Simulation summary

Formula, Symmetry, Theory, Lowest zone-centre optic mode frequency (negative when imaginary) [cm^-1], Mean electronic dielectric constant ε∞, Directionally averaged long-wavelength refractive index
CsScH₂P₂O₈, P2₁/c, PBEsol, 34.00, 2.925, 1.710